Q: What does r²SCAN+rVV10 give for charge-compensated Sr-doped tetragonal ZrO2 (P42/nmc) with Sr on 3.12% of cation sites and vacancies on 1.56% of O sites (epitaxial constraint: polar phase (001), biaxial strain -2%, orientation of lowest energy for this phase, 1 SQS, Zr31SrO63) (remark: not checked against measurements)?
A: The shortest edge of the pseudocubic cell is 4.965 Å, the middle edge of the pseudocubic cell is 5.176 Å and the longest edge of the pseudocubic cell is 5.224 Å.